Calculated properties

DFT-r2SCAN run on YGaTeO6 (P-31c) finished: clamped-ion dielectric permittivity ε(∞) = 3.63, ionic contribution to the dielectric constant = 8.76, refraction index = 1.91, optical birefringence = 0.077, electronic zero-frequency reflectivity R(0) = 0.097, electronic polarizability volume = 12.3 Å³ per formula unit
DFT-r2SCAN run on LaAsO₃ (P2₁/c, #14), at 300 K finished: lattice thermal conductivity along the a axis = 2.5 W/(m K), b-direction phonon thermal conductivity kph = 4.0 W/(m K), c-axis phonon thermal conductivity kph = 4.4 W/(m K)
r²SCAN+rVV10 run on SnIn₂CaTe₄ (P2/m, #10) finished: r.m.s. amplitude of vibration of tin parallel to the a axis at 298 K = 0.130 Å, rms vibrational amplitude of Sn in the b direction at 298 K = 0.123 Å, square root of the c-axis mean-square displacement (MSD) of Sn at 298 K = 0.133 Å, r.m.s. amplitude of vibration of tellurium parallel to the a axis at 298 K = 0.118 Å, rms vibrational amplitude of Te in the b direction at 298 K = 0.116 Å, square root of the c-axis mean-square displacement (MSD) of Te at 298 K = 0.121 Å
r²SCAN+rVV10 run on SrCaZnBi2 (Cmc21) finished: r.m.s. amplitude of vibration of zinc parallel to the a axis at 298 K = 0.111 Å, rms vibrational amplitude of Zn in the b direction at 298 K = 0.128 Å, square root of the c-axis mean-square displacement (MSD) of Zn at 298 K = 0.136 Å, r.m.s. amplitude of vibration of bismuth parallel to the a axis at 298 K = 0.094 Å, rms vibrational amplitude of Bi in the b direction at 298 K = 0.102 Å, square root of the c-axis mean-square displacement (MSD) of Bi at 298 K = 0.120 Å
DFT-r2SCAN run on Cu₂MgNd₂ (P4/mbm, #127) finished: square root of the c-axis mean-square displacement (MSD) of Nd at 298 K = 0.103 Å, root-mean-square displacement of neodymium perpendicular to the c axis at 298 K = 0.117 Å, square root of the c-axis mean-square displacement (MSD) of Mg at 298 K = 0.139 Å, root-mean-square displacement of magnesium perpendicular to the c axis at 298 K = 0.122 Å, square root of the c-axis mean-square displacement (MSD) of Cu at 298 K = 0.121 Å, root-mean-square displacement of copper perpendicular to the c axis at 298 K = 0.120 Å
DFT-r2SCAN run on AlTa₄C₃ (P6₃/mmc, #194) finished: thermal pressure slope ∂Pth/∂T along a at 300 K = 4.1 MPa/K, thermal pressure slope ∂Pth/∂T along b at 300 K = 4.1 MPa/K, thermal pressure coefficient along the c axis at 300 K = 4.0 MPa/K
DFT-r2SCAN run on PdY₃ (Pnma, #62) finished: rms vibrational amplitude of yttrium along a single axis at T = 0 K = 0.044 Å, rms vibrational amplitude of palladium along a single axis at T = 0 K = 0.045 Å
r²SCAN+U+rVV10 run on IrFeBr₆ (P3̄1c, #163) finished: vibrational free energy F_vib at T = 50 K = 25 meV/atom, vibrational free energy F_vib at T = 100 K = 19 meV/atom, vibrational free energy F_vib at T = 200 K = -5 meV/atom, vibrational free energy F_vib at T = 298 K = -40 meV/atom, vibrational free energy F_vib at T = 600 K = -192 meV/atom, vibrational free energy F_vib at T = 1000 K = -452 meV/atom
DFT-r2SCAN run on Ca₂NBr (R3̄m, #166) finished: square root of the c-axis mean-square displacement (MSD) of Ca at 298 K = 0.085 Å, root-mean-square displacement of calcium perpendicular to the c axis at 298 K = 0.085 Å, square root of the c-axis mean-square displacement (MSD) of N at 298 K = 0.093 Å, root-mean-square displacement of nitrogen perpendicular to the c axis at 298 K = 0.084 Å, square root of the c-axis mean-square displacement (MSD) of Br at 298 K = 0.097 Å, root-mean-square displacement of bromine perpendicular to the c axis at 298 K = 0.099 Å
r²SCAN+rVV10 run on Rb₂Te₂ (P6̄2m, #189) finished: square root of the c-axis mean-square displacement (MSD) of Rb at 298 K = 0.194 Å, root-mean-square displacement of rubidium perpendicular to the c axis at 298 K = 0.171 Å, square root of the c-axis mean-square displacement (MSD) of Te at 298 K = 0.149 Å, root-mean-square displacement of tellurium perpendicular to the c axis at 298 K = 0.190 Å
r²SCAN + spin-orbit coupling run on AlBiBr₆ (P1̄, #2), n-type carriers finished: thermopower S with 1e+18 carriers/cm³ at 600 K = -666 μV K⁻¹, thermopower S with 1e+19 carriers/cm³ at 600 K = -467 μV K⁻¹, thermopower S with 1e+20 carriers/cm³ at 600 K = -269 μV K⁻¹, thermopower S with 1e+21 carriers/cm³ at 600 K = -62 μV K⁻¹
r²SCAN + spin-orbit coupling run on KAuTe (P63/mmc), holes (remark: The undoped crystal's own electrons and holes change the coefficient by 10 μV/K or more up to 10²⁰ per cm³ at 300 K, up to 10²⁰ at 600 K and up to 10²⁰ at 900 K, and the second set's often at heavier doping and lower temperature too. Those values, of which some even have their sign reversed, hang on the overlap, and on giving electrons and holes the same relaxation time. r2SCAN can close a real gap) finished: thermopower S with 1e+18 carriers/cm³ at 300 K = -49 μV K⁻¹, thermopower S with 1e+19 carriers/cm³ at 300 K = -33 μV K⁻¹, thermopower S with 1e+20 carriers/cm³ at 300 K = 67 μV K⁻¹, thermopower S with 1e+21 carriers/cm³ at 300 K = 29 μV K⁻¹
HSE06 + spin-orbit coupling run on PdGeO₄ (C2/m, #12), n-type carriers finished: (S²σ/τ)_max at T = 300 K = 14 ×10¹⁰ W/(m K² s), (S²σ/τ)_max at T = 600 K = 32 ×10¹⁰ W/(m K² s), (S²σ/τ)_max at T = 900 K = 63 ×10¹⁰ W/(m K² s)
r²SCAN+U run on MnNa₅O₄ (Pmn2₁, #31) finished: r.m.s. amplitude of vibration of oxygen parallel to the a axis at 298 K = 0.098 Å, rms vibrational amplitude of O in the b direction at 298 K = 0.099 Å, square root of the c-axis mean-square displacement (MSD) of O at 298 K = 0.103 Å
DFT-r2SCAN run on GaCuTeS (Cc, #9) finished: vibrational free energy F_vib at T = 50 K = 31 meV/atom, vibrational free energy F_vib at T = 100 K = 26 meV/atom, vibrational free energy F_vib at T = 200 K = 6 meV/atom, vibrational free energy F_vib at T = 298 K = -25 meV/atom, vibrational free energy F_vib at T = 600 K = -164 meV/atom, vibrational free energy F_vib at T = 1000 K = -406 meV/atom
DFT-r2SCAN run on WBa₂O₅ (Pnma, #62) finished: rms vibrational amplitude of barium along a single axis at T = 0 K = 0.038 Å, rms vibrational amplitude of tungsten along a single axis at T = 0 K = 0.029 Å, rms vibrational amplitude of oxygen along a single axis at T = 0 K = 0.062 Å